DFT results

Mg<sub>6</sub>Se<sub>5</sub>Te (R3)
functional: PET-OMAD-S (machine-learned potential)
shear modulus (Hill average): 12.03 GPa
Young's modulus (Hill average): 32.97 GPa
elastic constant C11: 60.12 GPa
elastic constant C12: 37.61 GPa
elastic constant C13: 31.24 GPa
elastic constant C33: 61.54 GPa

MnCo<sub>2</sub>Ge (Fm-3m), on the lattice of MnCo2Si
functional: PET-OMat-S (machine-learned potential)
shear modulus (Hill average): 99.41 GPa
Young's modulus (Hill average): 263.5 GPa
elastic constant C11: 316.9 GPa
elastic constant C12: 218.6 GPa
elastic constant C44: 158.7 GPa
Poisson's ratio (Hill average): 0.325

In<sub>6</sub>AlP<sub>5</sub>As<sub>2</sub> (R3m)
functional: PET-OMat-S (machine-learned potential)
shear modulus (Hill average): 30.42 GPa
Young's modulus (Hill average): 77.58 GPa
elastic constant C11: 103.4 GPa
elastic constant C12: 37.08 GPa
elastic constant C13: 30.75 GPa
elastic constant C33: 113.4 GPa

MnCoB<sub>2</sub> (Pmn2<sub>1</sub>)
functional: SevenNet-l3i5 (machine-learned potential)
shear modulus (Hill average): 103.6 GPa
Young's modulus (Hill average): 275.6 GPa